First-principles data

Formula, Case, Theory, Remark, Result
bare Co(0001), "C atom (in CO; bonded to O, and to 3 Co of the surface; one of 2 alike) of the adsorbed product of the step W(CO)5* → W(CO)4* + CO* (earlier: W(CO)6 dissociates at its bond to CO), coverage 1.19 per nm²", r2SCAN ΔSCF on r2SCAN+rVV10 geometries, "its lab check passed, but had no case like this; the product may have lower forms", "EB(C 1s) (EF = 0, calibrated to one experimental line) 285.33 eV"
clean (111) surface of copper, "C atom (in C8H13Pt; bonded to 3 H and C) of the adsorbed product of the step Pt(MeCp)Me3 → Pt(MeCp)Me2* + Me*, adsorbed at a surface density of 1.14 × 10¹⁴ per cm²", r2SCAN ΔSCF on r2SCAN+rVV10 geometries, "its lab check passed, but had no case like this; the product may have lower forms; the hole is probably overscreened in this small cell; a charge-transfer final state, so the main line may lie higher", "EB(C 1s) (EF = 0, calibrated to one experimental line) 285.60 eV"
hydroxylated α-Al2O3(0001) (15.3 bridging OH/nm²), "C atom (in C4FeO4; bonded to O and Fe; C-O 1.15 Å, C-Fe 1.75 Å; one of 2 alike) of the adsorbed product of the step Fe(CO)5 → Fe(CO)4* + CO, adsorbed at a surface density of 0.73 × 10¹⁴ per cm²", PBEsol ΔSCF on r2SCAN+rVV10 geometries, "its lab check passed, but had no case like this; the product may have lower forms; less sure, as electrons probably drifted into a level that the hole pulls down", "C 1s core ionization energy (relative to the vacuum level of the surface with no adsorbate, calibrated using one experimental peak) 291.36 eV"
wurtzite ZnO(10-10) bearing 11.9 F per nm² after fluorination, "C atom (in C2H6Al; bonded to 3 H and Al, and to Zn of the surface) of reacted AlMe2Cl (split into C2H6Al (on F, O and Zn) and Cl (on Zn)), adsorbed at a surface density of 0.75 × 10¹⁴ per cm²", r2SCAN ΔSCF on r2SCAN+rVV10 geometries, "its lab check passed, but had no case like this; the surface is metastable, as it has a lower form; other products may be lower", "C 1s core ionization energy (relative to the vacuum level of the surface with no adsorbate, calibrated using one experimental peak) 290.20 eV"
"(010)-oriented β-Ga2O3 with a hydroxylated surface (terminal OH: 5.8 × 10¹⁴ cm⁻², bridging OH: 5.8 × 10¹⁴ cm⁻²)", "C atom (in C2H6GaO; bonded to 3 H and C) of the adsorbed product of the step O-GaEt2* + H2O → O-GaEt(OH)* + C2H6 (earlier: GaEt3 binds at O-H and loses Et as C2H6), adsorbed at a surface density of 0.73 × 10¹⁴ per cm²", HSE06 ΔSCF on r2SCAN+rVV10 geometries, "its lab check passed, but had no case like this; the product may have lower forms", "C 1s core ionization energy (relative to the vacuum level of the surface with no adsorbate, calibrated using one experimental peak) 290.06 eV"
bare anatase-phase TiO2 (101) substrate, "C atom (bonded to H and 2 C, and to Ti of the surface; one of 2 alike) of intact adsorbed MgCp2, adsorbed at a surface density of 0.86 × 10¹⁴ per cm²", r2SCAN ΔSCF on r2SCAN+rVV10 geometries, "its lab check passed, but had no case like this; partly dissociated, with a bond stretched by over 18%", "C 1s core ionization energy (relative to the vacuum level of the surface with no adsorbate, calibrated using one experimental peak) 288.64 eV"
clean (111) surface of rhodium, "C atom (in CH2O; bonded to 2 H and O, and to Rh of the surface) of the adsorbed product of the step OMe* → H2C=O* + H* (earlier: OMe is adsorbed alone), adsorbed at a surface density of 1.01 × 10¹⁴ per cm²", r2SCAN ΔSCF on r2SCAN+rVV10 geometries, the product may have lower forms, "EB(C 1s) (EF = 0, calibrated to one experimental line) 284.43 eV"
clean TiN(100), "C atom (bonded to H and 2 C; one of 3 alike) of intact adsorbed MgCp2, adsorbed at a surface density of 0.86 × 10¹⁴ per cm²", r2SCAN ΔSCF on r2SCAN+rVV10 geometries, "its lab check passed, but had no case like this; partly dissociated, with a bond stretched by over 18%", "EB(C 1s) (EF = 0, calibrated to one experimental line) 284.80 eV"